Simulation summary

Pb31SnSe32 (space group Pm-3m), element: Sn | r²SCAN+rVV10, harmonic | r2SCAN rms vibrational amplitude of Sn per Cartesian direction at 298 K: 0.158 Å